With HSE06-D3//r²SCAN+rVV10, we obtain for CO adsorbed on the clean adatom–rest-atom reconstructed Si(111)-(2×2) surface (coverage 0.65 per nm², intact) (remark: the same calculation in r2SCAN+rVV10 missed its lab check; at best metastable, as a reacted form is lower in r2SCAN+rVV10) a ΔE_ads (negative means binding) of -0.19 eV.